Computed values

According to DD-r2SCANH with spin-orbit coupling, Li2GeAs2 [Fdd2] has a calculated band gap of 1.6 eV.